{"formula": "SF6 adsorbed on β-Si3N4(0001) with 6.0 NH2 and 6.0 NH per nm²", "case": "coverage 0.67 per nm², intact", "xc": "ωB97M-V//r²SCAN+rVV10", "remark": "not checked against measurements", "electronic adsorption energy ΔE_ads, exothermic negative [eV]": -0.25}
{"formula": "C-type yttria", "case": "missing O atom (v_O), most stable geometry for each charge state", "xc": "r²SCAN", "remark": "not checked against measurements", "relaxation volume for q = +1, EF at the VBM [Å³]": 0.9, "trace of the relaxation volume tensor for q = +1, EF at the CBM [Å³]": 5.3}
{"formula": "gas-phase reaction CH3CH2OH + Si(OCH3)(OSiH3)3 → CH3OH + Si(OSiH3)3(OCH2CH3)", "case": "second reactant: a molecular model of a methoxy group; surface modeled: silica", "xc": "ωB97X-D3(BJ)", "activation entropy at 298 K and 1 bar relative to the separated reactants on the singlet surface [J/(mol K)]": -231.4, "zero-point vibrational energy contribution to the enthalpy of activation from separated reactants along the singlet path [kJ/mol]": 2.2}
{"formula": "TS2 structure on the Ge–Si cleavage pathway of GeH(SiH3)(OH)-SiH3 (a molecular model of SiGe) reacting with HF in water", "case": "3 further explicit waters, etchant at 1 mol/L, associative path; at this point: Ge-Si breaks and 2 H transfers", "xc": "ωB97M-V/SMD//B3LYP-D4", "Ge(central)–Si(leaving) Wiberg index": 0.04, "q_IAO(central Ge) [e]": 1.06, "IAO charge q(Si) of the leaving atom [e]": -0.18}
{"formula": "dissociative electron capture by Se(CF3) to form Se + CF3⁻ in the gas phase", "xc": "B2GP-PLYP-D3(BJ)//ωB97X-D3(BJ)", "remark": "not checked against measurements", "0 K thermochemical threshold energy [eV]": 0.87}
{"formula": "Si(001)-(2×1):H surface, apart from the reacting sites", "case": "reaction SiHCl3(g) → SiHCl2* + Cl* (dissociative adsorption) at neighbouring atoms of two dimers in one row (bare Si and bare Si), 2.36 nm² simulation cell", "xc": "r²SCAN+rVV10", "remark": "not checked against measurements", "adsorption energy prior to reaction, negative for binding [eV]": -0.39, "energy change on going from the separated reactants to the product [eV]": -2.54}
{"formula": "orthorhombic disilicon dinitride oxide (Si2N2O)", "sg": "Cmc21, no. 36", "case": "O-vacancy pair (O_N–v_Si), most stable geometry for each charge state", "xc": "DD-r²SCAN", "remark": "not checked against measurements", "lowest principal value of the force dipole tensor at defect charge q = +1, Fermi level at the top of the valence band (positive when it dilates the crystal) [eV]": -19.0, "middle of the three eigenvalues of the elastic dipole P, charge state q = +1, Fermi level pinned at the VBM, P > 0 for expansion [eV]": -14.8, "elastic dipole tensor, max. principal value (q = +1, EF at VBM, > 0 for expansion) [eV]": 2.7}
{"formula": "gas-phase reaction SiCl3(NMe2) → SiCl3 + NMe2", "xc": "ωB97M-V//PBE0-D3(BJ)", "remark": "not checked against measurements", "ΔH_diss(298 K) of the bond [kJ/mol]": 411.3, "ΔG_rxn at 298 K and 1 bar [kJ/mol]": 356, "ΔG_rxn at 500 K and 1 bar [kJ/mol]": 317, "ΔG_rxn at 700 K and 1 bar [kJ/mol]": 279}
{"formula": "atomic O on C-precovered Rh(111) (4.0 C/nm²)", "case": "periodic surface cell of 1.01 square nanometres", "xc": "rev-vdW-DF2", "q_Bader(ads) [e]": -0.72, "ΔΦ_ads [eV]": 0.13, "highest unscaled harmonic adsorbate frequency ω_max [cm-1]": 509}
{"formula": "Ta(CH3O)2(NH)(ads) → Ta(CH3O)2(ads) + NH(ads) on ε-TaN(10-11) (N termination)", "xc": "harmonic transition-state theory on RPBE//rev-vdW-DF2", "log10 of the forward rate coefficient in s⁻¹ at 200 °C": 3.6, "log10 of the forward rate coefficient in s⁻¹ at 300 °C": 5.3, "log10 of the forward rate coefficient in s⁻¹ at 400 °C": 6.5, "300 °C reverse rate constant per site at unit coverages, log10(k/s⁻¹)": 7.2}
{"formula": "V-O bond breaking by H2O2(aq), without O-O scission, in V2O5 modeled as a VO(OH)2-OVO(OH)2 cluster", "case": "3 additional explicit waters, etchant concentration 1 mol/L, via initial coordination of the entering group to the metal", "xc": "LC-ωPBE-D3(BJ)/SMD//B3LYP-D4", "remark": "this method missed its lab check; includes the metal's uptake of water; the metal may hold too few waters; forms with a further bridge, which can be much lower, were left out", "Gibbs free energy change at 25 °C from the separated reactants to transition state 4 (H-transfer step) [kJ/mol]": 21.6, "Gibbs energy of the fourth intermediate relative to the separated reactants (with the bond whole and a new group other than water on the metal, 25 °C) [kJ/mol]": 16.4, "Gibbs free energy at 25 °C of the fifth transition structure (breaking V–O bond) referenced to the infinitely separated reactants [kJ/mol]": 44.7, "ΔGPC relative to isolated reactants (T = 25 °C) [kJ/mol]": 20.4}
{"formula": "pristine Ru(0001)", "case": "TiCl4 adsorbed on a full inhibitor layer of aniline (bound by aniline → C6H6N* + ½ H2; 1.9 per nm²), less one molecule per cell,, 1.57 nm² periodic slab model", "xc": "r²SCAN+rVV10", "nearest-neighbor distance from the molecule's Cl to surface Ru [Å]": 2.43, "nearest-neighbor distance from the molecule's Ti to surface Ru [Å]": 2.29, "z(Ti, precursor) − z(top heavy atom, undisturbed layer) [Å]": 0.0, "Q_Bader(adsorbate) [e]": -0.76}
{"formula": "O-covered Mo(110) (0.50 ML, threefold sites, 2×1)", "case": "C atom (bonded to H and 2 C; one of 3 alike) of intact adsorbed pyridine, θ = 0.89 nm⁻²", "xc": "r²SCAN ΔSCF on r²SCAN+rVV10 geometries", "remark": "its lab check passed, but had no case like this", "C 1s BE (vs. EF, one-point calibration to experiment) [eV]": 284.69}
{"formula": "amorphous gallium zinc oxide with an atomic Ga:Zn ratio of 1:1", "case": "Zn atom (bonded to 4 O; 3.47 Å from the defect) at interstitial H (charge -1; as a hydroxyl; nearest metals Ga at 2.3 Å, Zn at 2.5 Å, Zn at 2.8 Å, Zn at 2.9 Å and Zn at 3.0 Å)", "xc": "HSE06 on r²SCAN geometries", "remark": "such values missed their lab check; a learned potential made the glass; metals trap two of the electrons, and in HSE06 such forms are almost never as stable as charge +1; includes a lasting rearrangement of the glass", "⁶⁷Zn NQCC (C_Q) [MHz]": -33.1}
{"formula": "bare W(110)", "case": "reaction MoCl5 → MoCl4* + Cl* at a full inhibitor layer of thiophene (bound by thiophene → C4H4S*; 2.7 per nm²), 1.48 nm² cell", "xc": "r²SCAN+rVV10", "remark": "not checked against measurements; from a constrained structure, not a true saddle; the adsorbed precursor is ionized, so this holds only at about one per cell", "ΔE‡ (from the adsorbed state) [eV]": 0.73}
{"formula": "ion-pair production in the gas phase (e + MoOBr4 → MoBr4⁺ + O⁻ + e)", "xc": "PBE0-D3(BJ)//ωB97X-D3(BJ)", "remark": "not checked against measurements", "0 K thermochemical threshold energy [eV]": 11.41}
{"formula": "the gas-phase reaction HfCp2Cl2 + Si(OH)(CH3)(OSiH3)2 → Hf(OSi(CH3)(OSiH3)2)CpCl2 + CpH", "case": "second reactant: a molecular model of a silanol beside a methyl; surface modeled: a low-k organosilicate", "xc": "ωB97M-V//ωB97X-D3(BJ)", "remark": "not checked against measurements", "enthalpy of activation at 298 K (singlet pathway, from separated reactants) [kJ/mol]": 41.3}
{"formula": "gaseous methanesulfonic acid (MeSO3H)", "case": "O atom (bonded to S; one of 2 alike), gas phase, single molecule", "xc": "RPBE ΔSCF on r²SCAN+rVV10 geometries", "O 1s XPS binding energy on the vacuum scale with single-line experimental calibration [eV]": 538.28, "O 1s CLS relative to O coordinated to 2 H in an isolated H2O molecule [eV]": -1.62}
{"formula": "the aqueous cleavage of the Si-N bond of Si(NH2)3-N(SiH3)2 (a cluster model of silicon nitride) by H2F3⁻", "case": "3 further explicit waters, etchant at 1 mol/L, associative path", "xc": "PBE0-D3(BJ)/SMD//B3LYP-D4", "remark": "this method missed its lab check; probably overstates the barrier, as another protonated group would leave first; ωB97M-V's Si-N barriers are far below those from measured etch rates", "maximum Gibbs energy rise from the reactants or any on- or off-path minimum to a later transition state at 25 °C [kJ/mol]": 78.4, "log10 k (Eyring, per bond, k in s⁻¹, 25 °C, 1 M etchant)": -0.9}
{"formula": "hcp Ru(0001) / 7.2 Cl atoms per nm² / CsCl-type RuAl(110) junction", "case": "listed bottom to top, 15:8 surface-cell match, strain ≤ 2%, close-packed rows parallel", "xc": "r²SCAN", "remark": "an idealized interface; a lower structure may exist", "areal Bader charge density of the Cl [e/nm²]": -4.9}
{"formula": "polar orthorhombic (Pca21) ZrO2 with Sr on 3.12% of the cation sites and compensating vacancies on 1.56% of the O sites", "case": "(111) film at +2% biaxial strain, one quasi-random Zr31SrO63 cell, single domain, axis 1 the long one and 3 along the polarization as counted from fluorite", "xc": "GGA-PBEsol", "remark": "not checked against measurements", "d33,f along the film normal [pm/V]": -0.52}
{"formula": "F_i in low-density a-InGaZnO4 (ρ = 5.53 g/cm³)", "case": "mean over 3 sites with 1 In + 1 Zn around the defect's anion, Fermi level at the conduction band minimum, against ½F2", "xc": "HSE06", "remark": "a learned potential made the glass; not checked against measurements", "defect formation energy, q = -1 [eV]": -3.80}
{"formula": "H-precovered 4H-SiC(000-1) surface with bilayer steps, bare only where the reaction needs open sites", "case": "reaction F* + H* → HF(g) (recombinative desorption) at an atom of a step's edge and the lower terrace's nearest (Si-F and C-H), 2.62 nm² simulation cell", "xc": "transition-state theory on rev-vdW-DF2//r²SCAN+rVV10", "remark": "r2SCAN+rVV10 missed its lab check on barriers; a state with two lone dangling bonds may have a lower, spin-polarized form; the products lie above the transition state; the saddle may be that of another motion", "log10 of the rate constant in s⁻¹ at 1100 °C": -2.6, "log10 of the rate constant in s⁻¹ at 1350 °C": 0.0, "log10 of the rate constant in s⁻¹ at 1600 °C": 1.9}
{"formula": "orthorhombic titanium disilicide (TiSi2)", "sg": "Fddd, no. 70", "case": "isolated [010] nanowire with a diameter of 0.57 nm, made, a shortest and c longest, Ti5Si10 per period, 15 atoms in total", "xc": "PBEsol on rescaled r²SCAN geometries", "remark": "partly reconstructed from the ideal cut", "N(EF) (with broadening, EF within the gap) [states/(eV atom)]": 0.0231}
{"formula": "amorphous InGaZnO_x (In/Ga/Zn molar ratio 1/1/2)", "case": "O atom (bonded to 1 In, 1 Ga and 1 Zn; 3.41 Å from the defect) at an O vacancy (charge +2; the missing O was bonded to 2 In and 2 Zn; nearest metals In at 2.0 Å, Zn at 2.4 Å, In at 2.5 Å, Zn at 3.2 Å and Zn at 3.3 Å)", "xc": "r²SCAN", "remark": "such values missed their lab check; a learned potential made the glass; includes a lasting rearrangement of the glass", "¹⁷O quadrupole coupling C_Q (eQV_zz/h) [MHz]": 5.68, "asymmetry parameter of the nuclear quadrupole interaction": 0.46}
{"formula": "Wulff shape of cubic P-43m ZrO2", "case": "bare, built from the faces (111)", "xc": "r²SCAN+rVV10", "remark": "not checked against measurements; rests on films that keep their phase only while their symmetry is held", "area share of the (111) faces [%]": 100}
{"formula": "amorphous Al2O3 between Mo(110) electrodes with 6.2 more O per nm²", "case": "Mo vacancy (0.3 Å outside the electrode's outer plane; nearest its centre are O at 2.5 Å, O at 2.5 Å and O at 2.6 Å) in a stack", "xc": "PBEsol on r²SCAN geometries", "remark": "atoms' shifts narrowly missed their lab check; one small model of the interface; the stack has a lower, rebuilt form", "Al 2p ΔBE due to the defect (initial state, single atom, r = 3.5 Å from the defect centre) [eV]": -0.50, "O 1s ΔBE due to the defect (initial state, single atom, r = 3.7 Å from the defect centre) [eV]": -0.06}
{"formula": "gas-phase dissociative ionization e⁻ + n-C4H10 → C2H5⁺ + C2H5 + 2 e⁻", "case": "parent molecule: butane", "xc": "B2GP-PLYP-D3(BJ)//ωB97X-D3(BJ)", "remark": "this method's mean absolute error is over its lab check's limit", "0 K thermochemical threshold energy [eV]": 11.67}
{"formula": "the aqueous cleavage of the Si-O bond of Si(OH)-O at a corner of the prism Si6O9, on the edge between its two triangles, whose other corners bear H (a cluster model of SiO2) by HF2⁻", "case": "3 further explicit waters, etchant at 1 mol/L, associative path", "xc": "ωB97M-V/C-PCM//B3LYP-D4", "remark": "this method missed its lab check; in ωB97M-V/SMD it lies below a neighboring minimum, so is no barrier from that side", "ΔG(isolated reactants → TS3) at 25 °C with Si-O bond breaking and H transfer in TS3 [kJ/mol]": 46.2}
{"formula": "added Co atom in organosilicate glass (SiCOH), methyl-to-silicon ratio 2:3", "case": "charge +1 e, most stable site in each amorphous cell, cell-averaged", "xc": "r²SCAN", "remark": "this method missed its lab check; the glass is a bond-switching model", "NN distance around Co [Å]": 2.02}
{"formula": "electron-impact cracking of C2F5CH=CH2 gas to H⁺ + CF3CF2CHCH + 2e⁻", "case": "parent molecule: 3,3,4,4,4-pentafluoro-1-butene", "xc": "B2GP-PLYP-D3(BJ)//ωB97X-D3(BJ)", "remark": "this method's mean absolute error is over its lab check's limit", "0 K thermochemical threshold energy [eV]": 18.32}
{"formula": "clean gold (111) surface", "case": "ordered monolayer of the thiol C12H26S (R-SH → RS* + ½ H2, R = dodecyl), 5.49 molecules/nm², 2 per cell", "xc": "BEEF-vdW on rev-vdW-DF2 geometries", "remark": "not checked against measurements; without the herringbone reconstruction", "substrate workfunction (WF) before SAM deposition [eV]": 5.37}